| formula | symmetry | case | functional | remark | result |
|---|---|---|---|---|---|
| (11-20)-oriented NaHgF3 surface | R3c, No. 161 | t_film = 5.9 Å | DFT-HSE06 | - | calculated E_g^dir 4.150 eV |
| Ru2Cu7Al3 | P3m1 | - | optB88-vdW | - | electronic DOS in a window of about ±0.4 eV centered on the Fermi energy 0.482 states/eV per atom |
| (001)-oriented Rh5NiIn6 surface | P2/m, No. 10 | t_film = 13.7 Å | PET-OMat-S (machine-learned potential) | - | specific surface energy 0.94 J m-2 |
| Ti6Ru4CuRh | I4/mmm | - | PBEsol+DMFT | - | long-time d-shell moment in the paramagnet (maximum over sites) 0.108 μB; largest equal-time local magnetic moment of any d shell 1.591 μB; quasiparticle mass enhancement 1/Z 1.142 |
| Ca2AgGaN | P21/m | (010) surface, 5.4 Å film | BEEF-vdW | doubtful: it includes the strain energy of another functional's geometry | specific surface energy 0.90 J m-2 |
| anti-K2NiF4-type Ca4Bi2O | - | - | r2SCANh | - | calculated largest energy gap near the Fermi level 1.678 eV; calculated HOMO-LUMO gap 1.678 eV |
| Nb4CrN5 | I4/m | (100) surface, 10.3 Å film | DFT-r2SCAN | - | net magnetic moment μ 0.35 μB/atom |
| (11-20)-oriented Ni2AuSn4 surface | R-3m, No. 166 | t_film = 6.3 Å | HSEsol | - | work function Φ 4.45 eV |